DFT results

* Ba2 Bi1 O4 (I4/mmm): r²SCAN magnetic moment per atom 0.00 Bohr magnetons per atom
* Ge1 Mg1 O3 (Pbca): DFT-LDA magnetic moment per atom 0.00 Bohr magnetons per atom
* Ge2 Hf3 (P4/mbm): r²SCAN magnetic moment per atom 0.00 Bohr magnetons per atom
* Hg1 La1 Sc1 (P4/nmm): r²SCAN magnetic moment per atom 0.00 Bohr magnetons per atom